DD-PBE0 on HSE06 geometries predicts that the (B_{C} + O_{C}) complex in diamond (carbon) (charge 0, spin 1/2, about Cs symmetry, nucleus: C with 4 C at 1.53 to 1.54 Å, 3.71 Å from the atom with the most spin, mean of 2 alike) has a carbon-13 contact hyperfine coupling of 11.3 MHz, a dipolar part of the ¹³C hyperfine interaction, (A∥ − A_iso)/2 of 1.39 MHz and a Voronoi spin population of the atom of 0.010 electrons.